{"compound": "hydroxylated α-cristobalite SiO2(101) with 4.9 single silanols per nm²", "system": "reaction O-SiH(NMe2)2* + OH → O-Si(NMe2)2(OH)* + H (ligand's substitution by a radical; following O-H* + SiH(NMe2)3 → O-SiH(NMe2)2* + HNMe2; the grafted Si is bonded to one O of the surface), 1.63 nm² cell", "method": "ωB97M-V//r²SCAN+rVV10 with a CCSD(T) cluster correction", "remark": "not checked against measurements", "E(separated products) − E(separated reactants) [eV]": -1.65, "reaction energy from separated reactants to adsorbed products, before desorption [eV]": -1.63, "energy of desorption of the gaseous product [eV]": -0.02}